DFT results

1. Sr2CuO3(001) surface (Immm, orthorhombic), 19.0 Å thick layer: PBE (remark: doubtful) density of electronic states g(E) within roughly 0.2 eV on either side of the Fermi level 0.119 states/eV per atom
2. PtTe (R-3m, rhombohedral): PBE density of electronic states g(E) within roughly 0.2 eV on either side of the Fermi level 0.464 states/eV per atom, mean Fermi speed 8.149 10⁵ m/s
3. TiSi (Cmmm): LDA density of electronic states g(E) within roughly 0.2 eV on either side of the Fermi level 0.598 states/eV per atom, mean Fermi speed 4.251 10⁵ m/s
4. LaCd, (110)-oriented film, ~11 Å thick, outermost Cd replaced by Hg: PBEsol density of electronic states g(E) within roughly 0.2 eV on either side of the Fermi level 1.124 states/eV per atom
5. TiPtSi2 (Pmn21, orthorhombic): RPBE density of electronic states g(E) within roughly 0.2 eV on either side of the Fermi level 0.424 states/eV per atom
6. Zr2N (P42/mnm, tetragonal): PBEsol density of electronic states g(E) within roughly 0.2 eV on either side of the Fermi level 0.522 states/eV per atom
7. CaF2-type NiSi2(110) surface, 9.6 Å thick layer: r2SCAN density of electronic states g(E) within roughly 0.2 eV on either side of the Fermi level 0.289 states/eV per atom
8. CeFeSi (P4/nmm, tetragonal): PBE (remark: doubtful) density of electronic states g(E) within roughly 0.2 eV on either side of the Fermi level 1.391 states/eV per atom, spin polarisation in the vicinity of the Fermi level 47.44 %
9. γ-TiCu(110) surface, 8.8 Å thick layer: LDA density of electronic states g(E) within roughly 0.2 eV on either side of the Fermi level 0.860 states/eV per atom
10. B20 PtAl(001) surface, 9.8 Å thick layer: PBE density of electronic states g(E) within roughly 0.2 eV on either side of the Fermi level 0.297 states/eV per atom
11. Hf2TiCN2(11-20) surface (P3m1, trigonal), 6.3 Å thick layer: PBEsol (remark: doubtful) density of electronic states g(E) within roughly 0.2 eV on either side of the Fermi level 0.516 states/eV per atom
12. AuAg3 (C2/m, monoclinic): LDA density of electronic states g(E) within roughly 0.2 eV on either side of the Fermi level 0.247 states/eV per atom
13. rock-salt TiC(001) surface, 13.0 Å thick layer: LDA density of electronic states g(E) within roughly 0.2 eV on either side of the Fermi level 0.133 states/eV per atom
14. PtAgCu3(11-20) surface (R3m, rhombohedral), 8.2 Å thick layer: AM05 (remark: doubtful) density of electronic states g(E) within roughly 0.2 eV on either side of the Fermi level 0.460 states/eV per atom
15. rutile-type PdF2(001) surface (P42/mnm, tetragonal), 5.2 Å thick layer: PBE density of electronic states g(E) within roughly 0.2 eV on either side of the Fermi level 0.873 states/eV per atom
16. Hf2NiCu (Amm2), (010) surface, 9.7 Å film: optB88-vdW density of electronic states g(E) within roughly 0.2 eV on either side of the Fermi level 0.953 states/eV per atom
17. PtNiSi2 (Pmn21), (100) surface, 3.5 Å film: PBE density of electronic states g(E) within roughly 0.2 eV on either side of the Fermi level 0.609 states/eV per atom
18. BeOs2Si, (110) film, about 8 Å thick (on the ordered crystal's own axes): PBEsol density of electronic states g(E) within roughly 0.2 eV on either side of the Fermi level 0.733 states/eV per atom
19. MnPtSb, (110)-oriented film, ~11 Å thick, outermost Mn replaced by Re: PBEsol density of electronic states g(E) within roughly 0.2 eV on either side of the Fermi level 0.512 states/eV per atom, spin polarisation in the vicinity of the Fermi level 39.97 %, largest single-site spin moment (m_max) 3.997 μB
20. NiCu5(010) surface (C2/m, monoclinic), 11.3 Å thick layer: LDA (remark: doubtful) density of electronic states g(E) within roughly 0.2 eV on either side of the Fermi level 0.404 states/eV per atom
21. beta-Sn (I41/amd), (110) surface, 8.4 Å film: PBE (remark: doubtful) density of electronic states g(E) within roughly 0.2 eV on either side of the Fermi level 0.692 states/eV per atom
22. fcc Ag(001) surface, 6.1 Å thick layer: PBEsol density of electronic states g(E) within roughly 0.2 eV on either side of the Fermi level 0.341 states/eV per atom
23. PdNi2 (I4/mmm, tetragonal): PBE density of electronic states g(E) within roughly 0.2 eV on either side of the Fermi level 1.626 states/eV per atom, mean Fermi speed 2.518 10⁵ m/s, spin polarisation in the vicinity of the Fermi level -77.01 %, G_VRH 71.70 GPa, Young's modulus (Voigt–Reuss–Hill average) 190.0 GPa, elastic constant C11 276.3 GPa
24. AgSc, (110)-oriented film, slab thickness of about 7 Å: PBE density of electronic states g(E) within roughly 0.2 eV on either side of the Fermi level 1.214 states/eV per atom
25. β-tin-type InSb (I-4m2), (100) surface, 8.7 Å film: PBE density of electronic states g(E) within roughly 0.2 eV on either side of the Fermi level 0.542 states/eV per atom
26. CoNiGeSi (Pmc21), (010) surface, 11.6 Å film: LDA density of electronic states g(E) within roughly 0.2 eV on either side of the Fermi level 0.357 states/eV per atom
27. rutile-type RuO2(001) surface, 6.2 Å thick layer: r2SCAN+rVV10 density of electronic states g(E) within roughly 0.2 eV on either side of the Fermi level 0.570 states/eV per atom
28. TiZrCN(110) surface (P4/mmm, tetragonal), 6.7 Å thick layer: r2SCAN density of electronic states g(E) within roughly 0.2 eV on either side of the Fermi level 0.288 states/eV per atom
29. NaMnSb(100) surface (P4/nmm, tetragonal), 8.7 Å thick layer: PBEsol (remark: not the ground state) density of electronic states g(E) within roughly 0.2 eV on either side of the Fermi level 0.735 states/eV per atom, spin polarisation in the vicinity of the Fermi level 14.06 %, largest single-site spin moment (m_max) 3.218 μB
30. KTiSe2(11-20) surface (R3m, rhombohedral), 5.6 Å thick layer: PBEsol density of electronic states g(E) within roughly 0.2 eV on either side of the Fermi level 0.444 states/eV per atom, spin polarisation in the vicinity of the Fermi level -8.32 %, largest single-site spin moment (m_max) 0.180 μB
31. InBAs2 (P3m1, trigonal): PBE density of electronic states g(E) within roughly 0.2 eV on either side of the Fermi level 0.170 states/eV per atom, mean Fermi speed 4.154 10⁵ m/s
32. rhombohedral Sb(0001) surface, 7.4 Å thick layer: PBE (remark: doubtful) density of electronic states g(E) within roughly 0.2 eV on either side of the Fermi level 0.092 states/eV per atom